First-principles data

- hexagonal AgCuY2O4 (space group P-6m2): PBEsol second-order elastic constant C33 277.6 GPa, second-order elastic constant C44 11.48 GPa, VRH Poisson's ratio 0.377
- orthorhombic Nb2ZrC2 (space group Immm): rev-vdW-DF2 (remark: doubtful: it includes the strain energy of another functional's geometry) ΔE_f -0.73 eV/atom